| Formula | System | Functional | Remark | Result |
|---|---|---|---|---|
| SiH3(NMe2) adsorbed on bare Si(100), with buckled dimers (p(2×2)) | coverage 0.85 per nm², reacted: split into SiH3 (on Si) and C2H6N (on Si), 1 Si-N bond opened | rev-vdW-DF2//r2SCAN+rVV10 | the same calculation in r2SCAN+rVV10 missed its lab check; other products may be lower | ΔE_ads, reactive, from the gas phase (exothermic < 0) -2.31 eV |
| first transition state for Si-O bond cleavage by F⁻ in the SiO2 cluster model Si(OSiH3)3-OSiH3 in water | 3 further explicit waters, etchant at 1 mol/L, associative path; at this point: Si-F forms | ωB97M-V/SMD//B3LYP-D4 | - | Wiberg bond order (WBO) of the silicon–oxygen bond to the leaving group 0.67; IAO partial charge of the central Si 1.89 e; charge of the departing O atom in the intrinsic atomic orbital basis -1.02 e; WBI(Si–F, forming) 0.16 |